AuSn, (101̄0) surface slab, approximately 12 Å thick, with Cd on the outermost Sn sites by GGA-PBE (remark: doubtful) => density of states within about 0.2 eV of the Fermi level 0.402 states/eV per atom
(100) monoclinic VMoPt₄ surface (space group C2/m, #12), 12.6 Å thick layer by GGA-PBE => density of states within about 0.2 eV of the Fermi level 1.058 states/eV per atom
L12 MnNi₃ by GGA-PBE => density of states within about 0.2 eV of the Fermi level 1.040 states/eV per atom, spin polarisation near the Fermi level 7.53 %, largest spin moment on one atom 3.096 μB [lab value: ordered moment 3.18 μB (powder, for Mn, ordered, W = 0.905, neutron diffraction)]
SnCu, (10-10) film, about 7 Å thick, with Au for the outermost Sn by PW91 (remark: doubtful) => density of states within about 0.2 eV of the Fermi level 0.415 states/eV per atom
(112̄0) rhombohedral ScTaC₂ surface (space group R3̄m, #166), 4.8 Å thick layer by GGA-PBEsol => density of states within about 0.2 eV of the Fermi level 0.500 states/eV per atom
(010) FeB-type titanium monosilicide surface (space group Pnma, #62), 5.4 Å thick layer by GGA-PBE => density of states within about 0.2 eV of the Fermi level 0.600 states/eV per atom
HfSTe (space group P63mc), sheet, 2 layers by GGA-PBE => density of states within about 0.2 eV of the Fermi level 0.303 states/eV per atom
WMoGeSi3 (space group Amm2), (010) surface, 9.1 Å film by PW91 => density of states within about 0.2 eV of the Fermi level 0.475 states/eV per atom
(100) orthorhombic Ru₅Ni surface (space group Pmn2₁, #31), 8.1 Å thick layer by r²SCAN+rVV10 => density of states within about 0.2 eV of the Fermi level 1.436 states/eV per atom
(100) tetragonal Li₂BaGa₂ surface (space group I4/mmm, #139), 7.4 Å thick layer by WC (remark: doubtful) => density of states within about 0.2 eV of the Fermi level 0.431 states/eV per atom
PtAuSn2 (space group P-3m1) by GGA-PBEsol => density of states within about 0.2 eV of the Fermi level 0.469 states/eV per atom, mean Fermi velocity 7.269 10⁵ m/s
(100) D022-TiGa₃ surface, 7.6 Å thick layer by GGA-PBE => density of states within about 0.2 eV of the Fermi level 0.771 states/eV per atom